Calculated properties

compound, case, functional, shortest centre–ligand Ga–C bond distance [Å], max. central atom-ligand distance d(Ga-C) [Å], θ(C–Ga–C) [deg], smallest C-Ga-MeCp angle [degrees], largest C-Ga-MeCp angle [degrees]
gaseous Ga(MeCp)Me2⁺, "doublet, cation of: dimethyl(methylcyclopentadienyl)gallium", ωB97X-D3(BJ), 1.934, 3.523, 142, 90, 127